Computed values

crystal & system & functional & Wad on Li(110) (MLIP energies and geometry, not DFT-relaxed) [J/m²] \\
\hline
monoclinic Li2CO3 & partner: Li(110) & PET-OMAD, on a structure that it relaxed and DFT didn't & 0.32 \\